Simulation summary

When a (101)-oriented IrCoGe₄ surface (P4/mmm) (thickness t = 6.6 Å) is calculated with BLYP (remark: doubtful: it includes the strain energy of another functional's geometry), the surface energy σ is 0.33 J m-2. We ran hybrid DFT (HSE06) on a neutral iodine vacancy (V_{I}) in ordered Mg₀.₅Hg₀.₅I (P6₃/mmc) (cell size N_atoms = 32) and found that its computed widest DOS gap near the Fermi level EF is 1.335 eV, its computed E_LUMO − E_HOMO is 0.435 eV, its net spin magnetic moment per cell is 1 μB and its largest local spin magnetic moment μ_spin is 0.077 μB. We ran DFT (r2SCAN) on a (010)-oriented Ca₃Cu₂O₅ surface (Immm) (thickness t = 7.6 Å) and found that its electron affinity (EA) is 4.07 eV. We ran DFT (PBEsol) on HfIrCoAl (F4̄3m) and found that its formation energy is -0.77 eV/atom. We ran DFT (PBEsol) on Ca5MgS6 (C2/m) (remark: doubtful) and found that its conduction-band effective mass is 0.41 m_0. We ran DFT (PBEsol) on a (010)-oriented ScBi₂S₄Cl surface (C2/m) (thickness t = 5.9 Å) and found that its valence band maximum below the vacuum level is 5.48 eV. When NbW₃S₆Se₂ (Imm2) is calculated with BEEF-vdW (remark: doubtful), the electronic DOS in a window of about ±0.4 eV centered on the Fermi energy is 0.283 states/eV per atom. We ran DFT (r2SCAN) on Ga₅AlP₂As₄ (P3m1) and found that its cell parameter a is 3.945 Å and its c is 19.53 Å. When InAl₂BP₄ (Cm) is calculated with HSE06@PBE, the computed widest DOS gap near the Fermi level EF is 1.213 eV and the computed E_LUMO − E_HOMO is 1.213 eV. When MoRu₂Ni₂ (Fmm2) is calculated with MACE-MPA-0 (machine-learned potential), the elastic stiffness constant C44 is 152.6 GPa, the VRH Poisson's ratio is 0.331, the longitudinal acoustic velocity (polycrystalline average) is 6.031 km/s, the isotropic aggregate VS is 3.034 km/s and the elastic-constant Debye temperature TD is 428.6 K. We ran hybrid DFT (HSE06) on a (001) film of Co₂Pt (around 11 Å in thickness) (remark: doubtful) and found that its spin polarization near the Fermi level is -31.46 %. When C substituting for O (site 3 of 4) in BaNb7O9 (P4/mmm) (11.1% C) is calculated with DFT (PBEsol), the electronic DOS in a window of about ±0.4 eV centered on the Fermi energy is 0.323 states/eV per atom. When tin on the antimony site (Sn_{Sb}) in Cs₂PbSbH (P2₁/m) (1 out of 8) is calculated with DFT (r2SCAN), the net spin magnetic moment per cell is 1 μB and the largest local spin magnetic moment μ_spin is 0.373 μB. We ran DFT-LDA on TlBO₃ (R3̄c) and found that its hole effective mass (harmonic mean over directions) is 1.352 m_0. We ran HSEsol on SnPt₂Se₆ (P3̄1m) and found that its conduction-band effective mass is 0.55 m_0. When Ga substituting for B in NaBH4 (P42/nmc) (1 in 8) is calculated with hybrid DFT (HSE06) (remark: doubtful: it includes the strain energy of another functional's geometry), the substitutional energy is 1.76 eV.